Computed values

According to BEEF-vdW, the BaY₃Ru(001) surface (space group Pmma, No. 51) (19.9 Å thin film) (remark: doubtful: it includes the strain energy of another functional's geometry) has a surface energy per unit area of 0.62 J/m².

At the HSE06+D3(BJ) level, ZrSn₄S₂Se₈ (space group P3m1, No. 156) shows a calculated largest eigenvalue gap in the neighborhood of the Fermi level of 1.189 eV and a calculated occupied-unoccupied gap of 1.189 eV.

According to PBEsol, a Mn dopant on a Co site in Co₂Pd₉Au (space group P4/mmm, No. 123) (1/8 substitution) has a substitution energy E_sub of -0.98 eV.

At the HSE06 level, the (11-20) surface of Pb3CdTe4 (space group R-3m) (4.5 Å film) shows a calculated band gap of 1.71 eV.

According to PBEsol, CaLa₅ (space group P4/mmm, No. 123) has a cell volume per atom of 34.9 A^3/atom.

At the HSE12s level, the ZrTaCoSi₂(100) surface (space group I4̄m2, No. 119) (7.5 Å thin film) shows a magnetization M of 0.25 μ_B/atom.

According to B3LYP+SOC, ordered HgS₀.₅Se₀.₅ (space group I4̄2d, No. 122) has a calculated largest eigenvalue gap in the neighborhood of the Fermi level of 0.398 eV and a calculated occupied-unoccupied gap of 0.398 eV.

According to PBEsol, the Hf₆N₅(110) surface (space group C2/m, No. 12) (13.7 Å thin film) has a work function of 3.62 eV.

According to PBEsol, a neutral N interstitial in UCoAs₂ (space group P4/nmm, No. 129) (supercell of 32 atoms) (remark: doubtful) has an electronic DOS in a window of about ±0.4 eV centered on the Fermi energy of 1.537 states/eV per atom and a total spin moment ms of the cell of 14.7 μB.

At the PBEsol level, the (110) surface of B2 TiRu (space group Pm-3m) (10.8 Å film) shows an electronic DOS in a window of about ±0.2 eV centered on the Fermi energy of 0.677 states/eV per atom.

At the r2SCAN+SOC level, an ultrathin sheet of GeTe (space group R3̄m, No. 166) (2L) shows a calculated minimum direct energy gap of 0.409 eV.

At the HSE06 level, the Ti₃Al₇(110) surface (space group C2/m, No. 12) (11.2 Å thin film) shows an electronic DOS in a window of about ±0.2 eV centered on the Fermi energy of 0.336 states/eV per atom.

According to r2SCAN, Nb₅Si₃ (space group Fmmm, No. 69) has an electronic DOS in a window of about ±0.4 eV centered on the Fermi energy of 0.378 states/eV per atom.

According to HSE06, YCo₂In (space group Pmma, No. 51) has an electronic DOS in a window of about ±0.4 eV centered on the Fermi energy of 0.333 states/eV per atom, a spin polarization near the Fermi level of 23.22 % and a largest local magnetic moment (spin contribution) of 2.162 μB.

According to GAM, In₂Ga₅As₅Sb₂ (space group Cm, No. 8) has a calculated occupied-unoccupied gap of 0.000 eV.

At the HISS level, the Na₃TaS₄(100) surface (space group I4̄2m, No. 121) (12.3 Å thin film) shows a calculated band gap of 3.38 eV.